Calculated properties

CrB-type ZrAl (Cmcm), r2SCAN structure, axes a < c < b
functional: PBEsol + Boltzmann transport with a constant mean free path
remark: the same calculation in r2SCAN missed its lab check; so anisotropic that a polycrystal's value can lie far from the mean
weak-field ordinary Hall coefficient at 295 K with the magnetic field along the a axis: 12.1 ×10⁻¹⁰ m³/C
ordinary RH (B ∥ b, B → 0, 295 K): 1.38 ×10⁻¹⁰ m³/C
low-field ordinary Hall coefficient RH at 295 K for B ∥ c: 1.37 ×10⁻¹⁰ m³/C
low-field ordinary Hall constant at 295 K, averaged over field directions (positive if hole-like): 4.95 ×10⁻¹⁰ m³/C

amorphous Ga2O3, Ga atom (bonded to 5 O; 3.06 Å from the defect) at interstitial H (charge +1; as a hydroxyl; nearest metals Ga at 2.5 Å, Ga at 2.7 Å, Ga at 2.8 Å, Ga at 2.8 Å and Ga at 2.8 Å)
functional: r2SCAN meta-GGA
remark: not checked against measurements; a learned potential made the glass; without the cell's charged background, about 0.2 eV higher per unit of positive charge; with the core hole its sign may differ
initial-state Ga 1s core-level binding energy shift relative to the Ga average in the defect-free film: 0.04 eV
initial-state chemical shift of the Ga 1s XPS binding energy from the same atom's defect-free value: 0.17 eV

SiHF3* → SiHF2* + F* on Ru/Si-terminated RuSi(110) with the CsCl structure
functional: rev-vdW-DF2
remark: not checked against measurements; a pose with a barely broken bond is lower
reaction energy with each species adsorbed separately: -0.53 eV

amorphous HfO2 film surface with an areal OH density of 6.7/nm², reaction O-H* + HfCp2Me2 → O-Hf(C5H5)Me2* + CpH (HfCp2Me2 = bis(cyclopentadienyl)dimethylhafnium) at a full inhibitor layer of butanethiol (bound by BuSH + OH* → C4H9S* + H2O; 3.3 per nm²), in-plane cell area 1.19 nm²
functional: optB88-vdW//r2SCAN+rVV10
remark: not checked against measurements; a surface atom is drawn up, over an unknown barrier; an unconfirmed saddle; one patch of a glass that a learned potential made
apparent activation energy relative to the separated reactants: 1.73 eV
Ea from the adsorbed state: 2.66 eV
shift of the transition-state energy by the inhibitor, inhibited less uninhibited surface, each at its best site: 1.82 eV